Computed values

Crystal & Symmetry & Case & Theory & Remark & Threshold displacement energy (for a Frenkel pair, not necessarily of the struck atom) [eV] \\
\hline
aluminum arsenide & F$\bar{4}$3m, no. 216 & PKA on the As sublattice, PKA bonded to 4 Al, 144-atom supercell, T = 0 K, recoil about 3° off [100] and 52° from the direction to a bonded neighbor, impact parameter 1.9 Å with the Al atom 4.3 Å ahead & r2SCAN molecular dynamics & not checked against measurements; an atom ends near the limit at which its site counts as vacant & 13.7 \\